DFT results

[DFT (PBE)] CdGe2SiTe5 [P3m1], -2.4% biaxial strain in the (0001) plane: electronic density of states near the Fermi level (within about 0.2 eV) = 0.536 states/eV per atom
[DFT (PBEsol)] TaRu3 [Pm-3m]: electronic density of states near the Fermi level (within about 0.2 eV) = 1.156 states/eV per atom, Fermi velocity averaged over the Fermi surface = 4.573 10⁵ m/s